Calculated properties

Crystal  Space group  System  Method  Remark  Electron affinity [eV]  measured
LaCoC2  Cc, monoclinic  (010) face, 8.1 Å slab  PBEsol  -  3.00  -
In2AlAs3  C2221  (110) surface, 11.3 Å film  HSE06  -  3.55  -
MgLa2O4  Cmce, orthorhombic  (110) face, 10.0 Å slab  r²SCAN  -  1.26  -
barium chromate(VI)  Cmcm, orthorhombic  (100) face, 7.7 Å slab  HSE06  -  3.79  -
MgYCuP2  P3m1, trigonal  (11-20) face, 8.0 Å slab  r²SCAN  -  3.03  -
cadmium monosulfide  P42/mnm, tetragonal  (100) face, 10.6 Å slab  optB88-vdW  -  4.62  CdS (P63mc): electron affinity = 4.5 eV (approximate value)
ZrPt4S5Se5  Cm, monoclinic  two-dimensional structure, 1 monolayer  r²SCAN+D3(BJ)  doubtful  4.85  -
RhPoAt  C2/m, monoclinic  two-dimensional structure, 1 monolayer  rVV10  -  4.17  -
KH2N  P21212, orthorhombic  (100) face, 9.2 Å slab  PBEsol  -  1.32  -
RbNa2AuO2  Pnnm  (001) surface, 10.1 Å film  r²SCAN+SOC  -  1.80  -
lutetium orthoniobate  C2/m, monoclinic  (001) face, 13.5 Å slab  r²SCAN  -  4.12  -
indium sesquitelluride  R-3c, rhombohedral  (10-11) face, 12.2 Å slab  PBEsol  -  4.67  -
SrBiO2Br  P21/m, monoclinic  (110) face, 10.8 Å slab  mBEEF  -  2.81  -
LaSF  P-6m2  (11-20) surface, 16.4 Å film  HSE06  -  2.95  -
barium fluosilicate  Fm-3m, cubic  (110) face, 12.1 Å slab  TASK  -  0.38  -
ordered CdSe0.2Te0.8  Imm2, orthorhombic  (100) face, 9.1 Å slab  PBEsol  -  3.95  -
TlInF3  I4/mmm, tetragonal  (100) face, 8.6 Å slab  HSE06  -  2.70  -
hafnium(IV) oxide  P42/nmc, tetragonal  (101) face, 11.7 Å slab  PBEsol  -  2.62  HfO2 (phase not stated): electron affinity = 2.5 eV
BiAlO3  Pcca, orthorhombic  (001) face, 19.6 Å slab  WC  -  3.60  -
ZnHfN2  P3m1, trigonal  (11-20) face, 6.5 Å slab  r²SCAN+rVV10  -  2.19  -
Hf2PtS3Se3  -  two-dimensional structure  r²SCAN  -  4.79  -
Ga3Al2NP4  -  (010)-oriented film, slab thickness of about 8 Å, surface indexed in the ordered cell  LDA  -  4.27  -
Hf2VSnSe8  P2/m  sheet, 1 layer  HSE06+D3(BJ)  not the ground state; doubtful  5.42  -
Pb2HgS3  C2/m, monoclinic  (001) face, 12.0 Å slab  mTASK  -  2.79  -